Calculated properties

YScMo2 (P4mm) was studied in DFT (r2SCAN), where its wavelength (dip in reflectance) equals 470 nm and its reflectance (dip in reflectance) equals 49 %. Ba₃SbO (Pm3̄m) was studied in r2SCAN+rVV10, where its wavelength (dip in reflectance) equals 740 nm and its reflectance (dip in reflectance) equals 6 %. Within DFT (r2SCAN), TaRuRhGe (I4̄m2) is found to have a wavelength (dip in reflectance) of 490 nm and a reflectance (dip in reflectance) of 52 %. Sr₂InSi₂ (P4/mbm) was studied in DFT (r2SCAN), where its wavelength (dip in reflectance) equals 440 nm and its reflectance (dip in reflectance) equals 43 %. Within DFT (r2SCAN), ScTa₂Ir₉ (P4/mmm) is found to have a wavelength (dip in reflectance) of 690 nm and a reflectance (dip in reflectance) of 48 %. Within DFT (r2SCAN), Ca₂MgAg₃Al₄ (P4̄m2) is found to have a wavelength (dip in reflectance) of 480 nm and a reflectance (dip in reflectance) of 46 %. Within DFT (r2SCAN), Sc3Au4Al7 (C2/m) is found to have a wavelength (dip in reflectance) of 440 nm and a reflectance (dip in reflectance) of 50 %. Y₂Zn₂Se (R3̄m) was studied in DFT (r2SCAN), where its wavelength (dip in reflectance) equals 510 nm and its reflectance (dip in reflectance) equals 31 %. Within DFT (r2SCAN), SrAu₂Si (Cmcm) is found to have a wavelength (dip in reflectance) of 520 nm and a reflectance (dip in reflectance) of 40 %. Within DFT (r2SCAN), Ca₂IrPdAl₄ (Amm2) is found to have a wavelength (dip in reflectance) of 480 nm and a reflectance (dip in reflectance) of 41 %. Within DFT (r2SCAN), Ca₂BiF₂ (I4/mmm) is found to have a wavelength (dip in reflectance) of 440 nm and a reflectance (dip in reflectance) of 7 %. CaZrBi2 (R-3m) was studied in r2SCAN+rVV10, where its wavelength (dip in reflectance) equals 580 nm and its reflectance (dip in reflectance) equals 32 %.